C4 Nb3 Zr1 (R-3m), P at the C position (next to 3 Nb and 3 Zr), 6.25% P doping by r2SCAN -> N(E) within ~0.4 eV of EF 0.296 states/eV per atom
Bi3 Pt4 Sb5 (R3) by optB88-vdW -> N(E) within ~0.4 eV of EF 0.273 states/eV per atom
TiMo3C4 (P-6m2) by r2SCAN -> N(E) within ~0.4 eV of EF 0.498 states/eV per atom, DOS spin polarization near EF 14.48 %, maximum local spin moment 0.424 Bohr magnetons
A15 triniobium aluminide, Fe at the Al position, substitution level 1/8 by PBEsol -> N(E) within ~0.4 eV of EF 1.149 states/eV per atom
Al1 Ni1 Zr1 (P-62m), Ga at the Al position, 16.7% Ga doping by MS2 -> N(E) within ~0.4 eV of EF 0.545 states/eV per atom
N6 Nb1 Ta4 V1 (P-6) by PBEsol -> N(E) within ~0.4 eV of EF 0.202 states/eV per atom, mixing energy relative to Ta2VN3 and Ta2NbN3 in the P-6 structure 1.034 meV atom⁻¹
kotulskite (palladium monotelluride) (P63/mmc), neutral Pd vacancy, calculated in a cell of 32 atoms by PBE -> N(E) within ~0.4 eV of EF 0.517 states/eV per atom
TiTaGe2Si2 (C2), Hf substituting for Ta, 1 in 6 by PBEsol -> N(E) within ~0.4 eV of EF 0.293 states/eV per atom
TaWB2 (R-3m) by PBE -> N(E) within ~0.4 eV of EF 0.339 states/eV per atom
Si1 W1 Zr1 (P31m) by PBEsol -> N(E) within ~0.4 eV of EF 0.800 states/eV per atom
C1 Ge1 Si2 (P-4m2), Al at the Si position (next to 4 C), 25% Al doping by LDA -> N(E) within ~0.4 eV of EF 0.144 states/eV per atom
ZrTiS3Se (P3m1), As substituting for Se, 1 in 4 by r2SCAN+D3(BJ) -> N(E) within ~0.4 eV of EF 0.244 states/eV per atom